DFT results

tetragonal FeMn2Ge [P4/mmm] by DFT (r2SCAN) → Drude plasma frequency 2.67 eV, r.m.s. Fermi speed 2.45 ×10⁵ m/s, interconnect figure of merit ρλ 18.8 ×10⁻¹⁶ Ω m², minimum plasma frequency 2.62 eV, largest principal value of ω_p 2.76 eV, electrical resistivity times electron mean free path (ρ·λ) for transport along the best axis 15.9 ×10⁻¹⁶ Ω m²
Ca2RhZn3 [P63/mmc] by DFT (r2SCAN) → Drude plasma frequency 4.15 eV, r.m.s. Fermi speed 4.76 ×10⁵ m/s, interconnect figure of merit ρλ 14.6 ×10⁻¹⁶ Ω m², minimum plasma frequency 3.76 eV, largest principal value of ω_p 4.32 eV, electrical resistivity times electron mean free path (ρ·λ) for transport along the best axis 13.7 ×10⁻¹⁶ Ω m²
CsYbS2 [R-3m] by r2SCAN+rVV10 → Drude plasma frequency 0.62 eV, r.m.s. Fermi speed 1.03 ×10⁵ m/s, interconnect figure of merit ρλ 180 ×10⁻¹⁶ Ω m², minimum plasma frequency 0.21 eV, largest principal value of ω_p 0.74 eV, electrical resistivity times electron mean free path (ρ·λ) for transport along the best axis 128 ×10⁻¹⁶ Ω m²
orthorhombic GaNi3La2 [Fmmm] by DFT (r2SCAN) → Drude plasma frequency 3.05 eV, r.m.s. Fermi speed 2.99 ×10⁵ m/s, interconnect figure of merit ρλ 17.4 ×10⁻¹⁶ Ω m², minimum plasma frequency 3.03 eV, largest principal value of ω_p 3.09 eV, electrical resistivity times electron mean free path (ρ·λ) for transport along the best axis 16.1 ×10⁻¹⁶ Ω m²
AgMg5Se6 [C2/m] by DFT (r2SCAN) → Drude plasma frequency 1.68 eV, r.m.s. Fermi speed 2.19 ×10⁵ m/s, interconnect figure of merit ρλ 43.3 ×10⁻¹⁶ Ω m², minimum plasma frequency 1.12 eV, largest principal value of ω_p 2.18 eV, electrical resistivity times electron mean free path (ρ·λ) for transport along the best axis 30.3 ×10⁻¹⁶ Ω m²
orthorhombic Zr2B [Cmcm] by DFT (r2SCAN) → Drude plasma frequency 4.09 eV, r.m.s. Fermi speed 4.00 ×10⁵ m/s, interconnect figure of merit ρλ 12.7 ×10⁻¹⁶ Ω m², minimum plasma frequency 2.45 eV, largest principal value of ω_p 5.30 eV, electrical resistivity times electron mean free path (ρ·λ) for transport along the best axis 8.12 ×10⁻¹⁶ Ω m²
monoclinic MnHf2Ge2 [C2/m] by DFT (r2SCAN) → Drude plasma frequency 1.95 eV, r.m.s. Fermi speed 2.75 ×10⁵ m/s, interconnect figure of merit ρλ 37.2 ×10⁻¹⁶ Ω m², minimum plasma frequency 1.70 eV, largest principal value of ω_p 2.15 eV, electrical resistivity times electron mean free path (ρ·λ) for transport along the best axis 31.7 ×10⁻¹⁶ Ω m²
orthorhombic Nb6Ta5Hf [Immm] by DFT (r2SCAN) → Drude plasma frequency 6.42 eV, r.m.s. Fermi speed 4.56 ×10⁵ m/s, interconnect figure of merit ρλ 5.83 ×10⁻¹⁶ Ω m², minimum plasma frequency 5.60 eV, largest principal value of ω_p 7.16 eV, electrical resistivity times electron mean free path (ρ·λ) for transport along the best axis 4.68 ×10⁻¹⁶ Ω m²
tetragonal Ni5FeMg2B2 [P4/mbm] by DFT (r2SCAN) → Drude plasma frequency 4.11 eV, r.m.s. Fermi speed 3.77 ×10⁵ m/s, interconnect figure of merit ρλ 12.5 ×10⁻¹⁶ Ω m², minimum plasma frequency 3.28 eV, largest principal value of ω_p 5.41 eV, electrical resistivity times electron mean free path (ρ·λ) for transport along the best axis 8.00 ×10⁻¹⁶ Ω m²
orthorhombic Zn5AuCu6 [Immm] by DFT (r2SCAN) → Drude plasma frequency 7.75 eV, r.m.s. Fermi speed 11.0 ×10⁵ m/s, interconnect figure of merit ρλ 9.39 ×10⁻¹⁶ Ω m², minimum plasma frequency 7.29 eV, largest principal value of ω_p 8.40 eV, electrical resistivity times electron mean free path (ρ·λ) for transport along the best axis 8.20 ×10⁻¹⁶ Ω m²
LaCuAs2 [Fmm2] by DFT (r2SCAN) → Drude plasma frequency 3.55 eV, r.m.s. Fermi speed 7.92 ×10⁵ m/s, interconnect figure of merit ρλ 34.2 ×10⁻¹⁶ Ω m², minimum plasma frequency 0.80 eV, largest principal value of ω_p 5.61 eV, electrical resistivity times electron mean free path (ρ·λ) for transport along the best axis 15.2 ×10⁻¹⁶ Ω m²
ZrCu2P2 [Cmcm] by DFT (r2SCAN) → Drude plasma frequency 3.88 eV, r.m.s. Fermi speed 5.61 ×10⁵ m/s, interconnect figure of merit ρλ 20.3 ×10⁻¹⁶ Ω m², minimum plasma frequency 2.43 eV, largest principal value of ω_p 4.84 eV, electrical resistivity times electron mean free path (ρ·λ) for transport along the best axis 13.2 ×10⁻¹⁶ Ω m²